First-principles data

[r2SCAN] low-density amorphous InGaZnO₄ (4.75 g/cm³), O atom (bonded to 2 In and 1 Ga at 1.81 to 2.12 Å), non-defective cell, melt-quench realization 8 (remark: such values missed their lab check; a learned potential made the glass): ¹⁷O quadrupole coupling constant (C_Q) = 4.68 MHz, asymmetry ηQ of the quadrupole coupling tensor = 0.47